Q: What does PBEsol give for the (001) surface of FeCo4 (C2/m) (10.5 Å film)?
A: The γ_surf is 2.92 J/m^2.

Task: estimate the MACE-MPA-0 (machine-learned potential) result for Ru2GeSi(100) (P2_1) (thickness t = 4.8 Å).
Answer: γ_surf 1.64 J/m^2

Q: What does r2SCAN+D3(BJ) give for Al(001) (Fm-3m) (thickness t = 6.0 Å)?
A: The γ_surf is 1.31 J/m^2.
Experimentally, Al (fcc, Fm-3m) has a mean surface energy of 1.14 J/m².

Task: estimate the PBE result for the (110) surface of rock-salt CdS (Fm-3m) (13.3 Å film) (remark: doubtful: it includes the strain energy of another functional's geometry).
Answer: γ_surf 0.56 J/m^2

Q: What does optB88-vdW give for marcasite-type CuSe2(100) (thickness t = 12.4 Å) (remark: doubtful: it includes the strain energy of another functional's geometry)?
A: The γ_surf is 0.56 J/m^2.

Q: What does vdW-DF-C09 give for AlGa2As3(010) (Imm2) (thickness t = 12.2 Å) (remark: doubtful: it includes the strain energy of another functional's geometry)?
A: The γ_surf is 0.79 J/m^2.

Task: estimate the PBEsol result for MgGeN2(10-10) (R-3m) (thickness t = 3.4 Å).
Answer: γ_surf 2.38 J/m^2

Q: What does PBE give for the (10-10) surface of MoP (P63/mmc) (14.0 Å film)?
A: The γ_surf is 1.39 J/m^2.

Task: estimate the PBEsol result for CuAuSb2(10-10) (P-3m1) (thickness t = 7.4 Å).
Answer: γ_surf 0.46 J/m^2

Task: estimate the PBE+D3(BJ) result for GaInNAs(11-20) (P3m1) (thickness t = 5.7 Å) (remark: doubtful: it includes the strain energy of another functional's geometry).
Answer: γ_surf 0.82 J/m^2

Task: estimate the BLYP result for FeB-type TiSi(100) (Pnma) (thickness t = 9.7 Å).
Answer: γ_surf 1.83 J/m^2

Q: What does PET-OMAD-S+D3(BJ) (machine-learned potential) give for Zn5S3SeTe(010) (Imm2) (thickness t = 5.9 Å)?
A: The γ_surf is 0.71 J/m^2.